DFT results

Aurivillius-phase strontium bismuth tantalate in Cmc21, No. 36 / G0W0 with spin-orbit coupling / computed electronic band gap: 4.17 eV [lab value: band gap 3.94 eV (photoconductivity)]
hexagonal lanthanum nickel germanide (LaNi6Ge4) in P-6m2, No. 187 / r²SCAN / elastic shear modulus: 57 GPa / Young's modulus of elasticity: 152 GPa
cubic ordered In0.25Al0.75Sb in P-43m, No. 215 / G₀W₀@r²SCAN (with r²SCAN's spin-orbit coupling added) / minimum vertical band gap from one-shot GW with spin-orbit coupling: 1.48 eV / computed difference between the direct and fundamental band gaps (G0W0+SOC): 0.02 eV
monoclinic hafnium nickel silicide (Hf3NiSi3) in C2/m, No. 12, (10-1) slab, without spin polarization / r²SCAN / work function Φ: 3.67 eV
monoclinic Al2O7Si2 in P21/c, No. 14 / r²SCAN+rVV10 / volume: 10.3 Å³/atom
cubic praseodymium palladium oxide (PrPd3O4) in Pm-3n, No. 223, neutral O vacancy defect, O-rich growth conditions / r²SCAN / defect formation energy: 2.64 eV
cubic ordered Mg0.75Cd0.25S in P-43m, No. 215 / HSE06 / computed minimum direct energy gap: 3.77 eV / computed band-gap energy (incl. SOC): 3.74 eV
trigonal GeInS3 in P-31m, No. 162 / HSE06+D3 / net spin moment: 0.00 μB per atom